Computed values

Formula & Space group & System & Method & Remark & Result \\
\hline
Ba$_2$O$_6$RuTi & P4/mmm, No. 123 & -2% biaxial strain in the (001) plane & PET-OMat-S (machine-learned potential) & - & strain energy E$_s$ 10.49 meV atom⁻¹; average in-plane normal stress (+ tensile, − compressive) -6.682 GPa \\
AlGaInO$_6$Sc & Cm, No. 8 & -1.5% uniaxial strain along [010] & GGA-PBE & - & strain energy E$_s$ 2.098 meV atom⁻¹; longitudinal stress in uniaxial tension (+) or compression (−) -3.828 GPa \\
ZnV$_2$O$_6$ (zinc metavanadate) & C2/m, No. 12 & +2.4% biaxial strain in the (100) plane & GGA-PBE & doubtful: this method may have relaxed the cell to another structure than the given one & strain energy E$_s$ 8.803 meV atom⁻¹; average in-plane normal stress (+ tensile, − compressive) 4.535 GPa \\
BaCuO$_5$RuY & P4mm, No. 99 & +0.8% biaxial strain in the (001) plane & PET-OMat-S (machine-learned potential) & - & strain energy E$_s$ 1.945 meV atom⁻¹; average in-plane normal stress (+ tensile, − compressive) 2.898 GPa \\
AsClTi & P3m1, No. 156 & +0.5% biaxial strain in the (0001) plane & PET-OMAD-S+D3(BJ) (machine-learned potential) & - & strain energy E$_s$ 0.150 meV atom⁻¹; average in-plane normal stress (+ tensile, − compressive) 0.265 GPa \\
PtSn$_4$ & Ccce, No. 68 & +3% uniaxial strain along [001] & PET-MAD-S 1.6 (machine-learned potential) & - & strain energy E$_s$ 5.035 meV atom⁻¹; longitudinal stress in uniaxial tension (+) or compression (−) 2.284 GPa \\
Co$_2$NiRuSi$_8$ & Cm, No. 8 & +2.25% shear strain between [001] and [010] & GGA-PBEsol & doubtful & strain energy E$_s$ 1.293 meV atom⁻¹ \\
ordered Cd$_{0.5}$Zn$_{0.5}$O & P3m1, No. 156 & -1% biaxial strain in the (0001) plane & r²SCAN & - & strain energy E$_s$ 1.253 meV atom⁻¹; average in-plane normal stress (+ tensile, − compressive) -1.475 GPa \\